First-principles data

With DFT-PBE, we obtain for HfZr3Cr2N6 (space group P-3m1) an atomic volume of 11.4 A^3/atom.
Calculations on PtNi3Al4 (space group Pm) with DFT-PBE yield a density of states within about 0.2 eV of the Fermi energy of 0.350 states/eV per atom.
Calculations on YLaTa2O8 (space group C2) with DFT-PBE yield a hole effective mass m_h* harmonically averaged over directions of 2.012 m_e.
Calculations on CsKMgTe2 (space group P-4m2) with PBE0@PBE yield a computed E_g^dir of 3.064 eV.